GGA-PBEsol run on In3MgSr2 (space group #8) finished: volume = 29.1 Å³/atom
GGA-PBEsol run on Pd3WTi4 (space group #123) finished: formation energy = -0.42 eV/atom
sX-LDA run on PbGeTe4 (space group #97) finished: calculated band gap = 0.00 eV
r2SCAN+D3(BJ) run on InSBr (space group #31) finished: volume = 29.4 Å³/atom
r2SCAN+rVV10 run on Ni5Cr (space group #123) finished: density of states within about 0.4 eV of the Fermi level = 1.149 states/eV per atom, spin polarisation near the Fermi level = -40.69 %, largest spin moment on one atom = 0.833 μB
GGA-PBEsol run on Li2SrPbAs2 (space group P-3m1), on the lattice of Li2SrPbSb2 finished: median energy of the optical transitions = 1.828 eV
PET-OMAD-S+D3(BJ) (machine-learned potential) run on Bi2SrO4 (space group #12) finished: lowest optical phonon at the zone centre (negative if imaginary) = 43.38 cm⁻¹
PBEsol+D3(BJ) run on CaCsBrCl2 (space group #127) finished: hole mass (harmonic mean over directions) = 1.354 m_e, energy of mixing from CsCaCl3 and CsCaBr3 in the P4/mbm structure = -5.153 meV/atom